First-principles data

formula  symmetry  theory  result
NaCoF₆  R-3, No. 148  HSE06 hybrid DFT  largest spin moment on one atom 1.705 μB
SrZn₂InGa  I4mm, No. 107  HSEsol  theoretical band gap 0.0 eV
Ba2AuO2I  R-3m  optPBE-vdW  mean electron effective mass 0.65 m_e
CuAg2SnTe4  I-42m  SevenNet-l3i5 (machine-learned potential)  volume 32 Å³/atom